Task: estimate the r2SCAN+rVV10 result for the ligand transfer F* + BI3 → I* + BFI2, which hands I to a top Zn atom (originally bonded to 4 F and 1 O) on fluorinated wurtzite ZnO(10-10), with 11.9 F per nm² (1.34 nm² cell) (remark: the surface is metastable, as it has a lower form).
Answer: iodine-zinc distance in the transition-state geometry, for the bond that forms 3.23 Å, boron-fluorine distance in the transition-state geometry, for the bond that forms 1.33 Å, interatomic B-I distance in the activated complex (bond cleaved by the reaction) 2.73 Å and lower bound on the barrier's imaginary frequency along the reaction coordinate at the transition state 82 cm-1